ZnSiCl6 in #143 was studied in DFT (PBE) (remark: doubtful), where its hole eff. mass (directional harmonic avg.) equals 4.391 m0.

ordered Sr0.5Ca0.5O in #123 was studied in DFT (r2SCAN), where its hole eff. mass (directional harmonic avg.) equals 0.909 m0, its arithmetic mean of the Voigt and Reuss shear moduli equals 68.31 GPa, its E_VRH equals 167.9 GPa, its elastic stiffness constant C11 equals 191.7 GPa and its elastic stiffness constant C12 equals 64.16 GPa.

beta-Zr2N2S (+1.5% shear deformation between [1-100] and [11-20]) was studied in DFT (r2SCAN), where its hole eff. mass (directional harmonic avg.) equals 0.480 m0, its E_strained − E_unstrained equals 0.672 meV/atom and its shear stress component equals 0.988 GPa.

Na2SO in #157 was studied in DFT (PBE) (remark: doubtful), where its hole eff. mass (directional harmonic avg.) equals 2.901 m0.

Li2W2O7 in #2 ((001) biaxial strain, ε = -2%) was studied in optB88-vdW (remark: doubtful), where its hole eff. mass (directional harmonic avg.) equals 4.732 m0.

Within DFT (PBEsol), antifluorite Rb2Se in #225 (remark: doubtful) is found to have a hole eff. mass (directional harmonic avg.) of 2.342 m0.

Within mBJ, Hf5SiN8 in I-4 is found to have a hole eff. mass (directional harmonic avg.) of 6.364 m0.

ordered Hg0.25Zn0.75S in #156 ((0001) biaxial strain, ε = +0.75%) was studied in mBJ, where its hole eff. mass (directional harmonic avg.) equals 0.731 m0.